Calculated properties

crystal; space group; case; functional; remark; theoretical electronic band gap [eV]; observed
O4SiSn; C2/m, #12; (100)-plane biaxial strain: +2%; HSE06@PBE; -; 4.54; -
CdLi2O4Si; C2/m, #12; (001)-plane biaxial strain: +2.4%; PBEsol; -; 2.35; -
Si2W; P6422, #181; at the lattice parameters of CrSi2; HSE06; -; 0.42; Si2W (hexagonal, P6222): band gap = 0.4 eV (film, resistivity vs temperature)
Ag2GaTe4V; I-4, #82; [001] axis strained uniaxially by +3%; PBE0; doubtful: the step to a band edge, which was taken from another method's bands, may not hold here; 2.06; -
IrP2; P21/c, #14; -; HSE06; -; 1.20; optical gap = 1.1 eV (298 K)
MgHfO3; R-3; -; WC; -; 4.99; -
KTaO3; Pm-3m; +0.8% biaxial strain in the (111) plane; GW (G0W0 from LDA); -; 3.51; KTaO3 (Pm-3m): band gap = 3.5 eV (n-type)
AlW; P4/mmm, #123; -; optB88-vdW; -; 0.00; -